First-principles data

r²SCAN predicts that YCuPb [P6₃mc, No. 186] has a shortest Cu–Pb bond length of 2.74 Å and a shortest Y–Cu bond length of 2.93 Å.